Computed values

r2SCAN run on As1 H1 Sr1 in P2₁/m, -0.8% equibiaxial strain in (010) finished: lowest optical phonon at the zone centre (negative if imaginary) = 64.50 cm⁻¹